Calculated properties

According to r2SCAN, the (11-20) surface of ZrTiC2 (R-3m) (6.4 Å film) has a work function of 3.33 eV.
At the MS-B86bl level, the (001) surface of TiVN (P21/c) (8.6 Å film) shows a work function of 3.01 eV.
At the BLYP level, In3AuSr3Ge2(10-10) (P-62m) (6.5 Å thick film) shows a work function of 2.12 eV.
At the r2SCAN level, RhIr3(100) (I4/mmm) (7.6 Å thick film) shows a work function of 5.53 eV.